We ran PBEsol+U on a Bi(Ti) center (site 2 of 2) in BST50 [R3m] (12.5% Bi-doped) and found that its calculated E_LUMO − E_HOMO is 0.000 eV. We ran optB88-vdW on a V(Sn) (q = 0) center in SnSi3Ge4 [P-43m] (32 atoms per supercell) and found that its calculated E_LUMO − E_HOMO is 0.000 eV. When Bi substituting for Ge (site 3 of 9) in SiGe3 [P3m1] (1 in 36) is calculated with PBEsol, the calculated E_LUMO − E_HOMO is 0.000 eV. When a neutral Na interstitial in Na2SeO4 [Fddd] (28-atom cell) is calculated with HSEsol, the calculated E_LUMO − E_HOMO is 1.988 eV, the net μ_spin per cell is 1 μB and the highest spin magnetic moment among all atomic sites is 0.298 μB.